rhombohedral Li₂TaSbO₆ (R3)
functional: PET-OMat-S (machine-learned potential)
lowest Γ-point phonon frequency excluding acoustic modes (imaginary reported as negative): 153.8 cm^-1

hcp Fe
functional: DFT-PBE
DOS within ~0.2 eV of EF: 1.256 states/eV per atom
mean Fermi velocity ⟨vF⟩: 3.607 10⁵ m/s